- O-covered Pd(111) at a coverage of 15.3 O atoms/nm², starting from the clean surface, reaction H2O(g) → O(surface) + H2(g), cell area 0.79 nm²: r2SCAN+rVV10 (remark: this method missed its lab check; a rebuilt layer, which a real surface needn't reach; its electronic state is in doubt; r2SCAN+rVV10's magnetism here may be an artefact) mean reaction energy (from zero up to this coverage) 1.55 eV
- N-covered Rh(111) at a coverage of 8.0 N atoms/nm², starting from the clean surface, reaction NH3(g) → N(surface) + 3/2 H2(g), cell area 0.75 nm²: RPBE//r2SCAN+rVV10 (remark: r2SCAN+rVV10 missed its lab check; r2SCAN+rVV10's magnetism here may be an artefact) mean reaction energy (from zero up to this coverage) 1.24 eV
- initially bare Si(111), with adatoms and rest atoms (2×2), after adsorbing 3.9 Cl per nm², reaction Cl(g) → Cl(surface), 1.53 nm² cell: r2SCAN+rVV10 (remark: this method missed its lab check on metals) mean reaction energy (from zero up to this coverage) -4.10 eV
- O adsorbed at 18.8 per nm² on Ge(100)-(2×1) with one H terminating each dimer atom, reaction H2O(g) → O(surface) + H2(g), cell area 1.28 nm²: (RPA+rSE)@PBEsol//r2SCAN+rVV10 (remark: r2SCAN+rVV10 missed its lab check on metals; a rebuilt layer, which a real surface needn't reach) mean reaction energy (from zero up to this coverage) -0.46 eV
- rearranged form of bare C54-TiSi2(001), after adsorbing 15.3 Br per nm², reaction HBr(g) → Br(surface) + 1/2 H2(g), 1.57 nm² cell: RPBE//r2SCAN+rVV10 (remark: not checked against measurements; a lower structure may exist; a rebuilt layer, which a real surface needn't reach; r2SCAN+rVV10's magnetism here may be an artefact) mean reaction energy (from zero up to this coverage) -0.63 eV
- initially bare hexagonal La2O3(0001), after replacing 3.3 O per nm² by 2 Cl each, reaction O(surface) + Cl2(g) → 2 Cl(surface) + 1/2 O2(g), 1.20 nm² cell: RPBE//r2SCAN+rVV10 (remark: not checked against measurements; a rebuilt layer, which a real surface needn't reach) mean reaction energy (from zero up to this coverage) -1.96 eV
- initially bare Au(111), after adsorbing 13.7 O per nm², reaction O(g) → O(surface), 0.87 nm² cell: RPBE//r2SCAN+rVV10 (remark: r2SCAN+rVV10 missed its lab check; a rebuilt layer, which a real surface needn't reach) mean reaction energy (from zero up to this coverage) -2.62 eV
- 4H polytype SiC(11-20), adsorbed I coverage 3.7 nm⁻² on the initially clean surface, reaction HI(g) → I(surface) + 1/2 H2(g), cell area 1.07 nm²: r2SCAN+rVV10 (remark: this method missed its lab check on metals) mean reaction energy (from zero up to this coverage) -1.52 eV
- SrO-terminated, hydroxylated and reconstructed tetragonal SrTiO3(001) surface with two-Sr-bridging OH and lattice OH, after uptake of 3.3 HF per nm², reaction HF(g) → HF(surface, split or whole), cell area 1.21 nm²: RPBE//r2SCAN+rVV10 (remark: not checked against measurements) mean reaction energy (from zero up to this coverage) -1.24 eV, mean reaction energy (from 1.7 per nm² up to this coverage) -1.19 eV
- Cl-covered diamond(100) at 2.0 Cl atoms/nm², starting from the clean (2×1) symmetric-dimer surface, reaction Cl(g) → Cl(surface), cell area 1.01 nm²: r2SCAN+rVV10 (remark: this method missed its lab check on metals; r2SCAN+rVV10's magnetism here may be an artefact) mean reaction energy (from zero up to this coverage) -3.58 eV
- β-Si3N4(0001), rearranged from the bare surface, with 3 O substituted for 2 N at 5.3 places per nm², reaction 2 N(surface) + 3 H2O(g) → 3 O(surface) + 2 NH3(g), cell area 1.50 nm²: RPBE//r2SCAN+rVV10 (remark: not checked against measurements; a rebuilt layer, which a real surface needn't reach; its edge-sharing tetrahedra may be unusually reactive; the slab may be too thin) mean reaction energy (from 4.0 per nm² up to this coverage) -3.25 eV
- initially bare Ir(111), after adsorbing 7.9 O per nm², reaction H2O(g) → O(surface) + H2(g), 0.76 nm² cell: rev-vdW-DF2//r2SCAN+rVV10 (remark: r2SCAN+rVV10 missed its lab check) mean reaction energy (from zero up to this coverage) 0.72 eV
- structurally rearranged, initially clean (001) face of monoclinic ZrO2 with 2.8 oxygen atoms per square nanometer each replaced by 2 Cl, reaction O(surface) + 2 HCl(g) → 2 Cl(surface) + H2O(g), cell area 1.07 nm²: RPBE//r2SCAN+rVV10 (remark: not checked against measurements; a rebuilt layer, which a real surface needn't reach) mean reaction energy (from zero up to this coverage) -1.05 eV, mean reaction energy (from 0.9 per nm² up to this coverage) -0.57 eV
- hydroxylated α-Al2O3(1-102), with 4.1 terminal OH and 4.1 bridging OH per nm², after adsorbing 0.8 HF per nm², reaction HF(g) → HF(surface, split or whole), cell area 1.22 nm²: r2SCAN+rVV10 (remark: not checked against measurements; the starting surface has a lower form) mean reaction energy (from zero up to this coverage) -2.62 eV
- O-covered Ag(100) at a coverage of 24.1 O atoms/nm², starting from the clean surface, reaction H2O(g) → O(surface) + H2(g), cell area 1.33 nm²: RPBE//r2SCAN+rVV10 (remark: r2SCAN+rVV10 missed its lab check; a rebuilt layer, which a real surface needn't reach; the slab may be too thin) mean reaction energy (from zero up to this coverage) 2.33 eV
- bare In0.5Ga0.5As(110) following chlorine adsorption, 1.4 × 10¹⁴ cm⁻² Cl added, reaction 1/2 Cl2(g) → Cl(surface), cell area 1.46 nm²: rev-vdW-DF2//r2SCAN+rVV10 (remark: r2SCAN+rVV10 missed its lab check on metals; a rebuilt layer, which a real surface needn't reach; the alloy is an ordered stand-in) mean reaction energy (from zero up to this coverage) -1.74 eV